DFT results

a-InGaZnO₄ (low density, 5.53 g/cc), O atom (neighbours In at 2.07 Å (which has 4 O), Zn at 2.12 Å (4 O), In at 2.14 Å (5 O), In at 2.18 Å (5 O); 2.53 Å from the defect) at an O vacancy holding one H (charge +1; as H on metal; the missing O was bonded to 1 In, 1 Ga and 1 Zn; nearest metals Ga at 1.7 Å, Zn at 2.0 Å, In at 2.3 Å, Ga at 2.8 Å and Ga at 3.3 Å) by LAK on r2SCAN geometries (remark: such values missed their lab check; a learned potential made the glass; includes a lasting rearrangement of the glass) -> electric quadrupole coupling constant C_Q of the O-17 nucleus -3.28 MHz, electric field gradient asymmetry parameter 0.81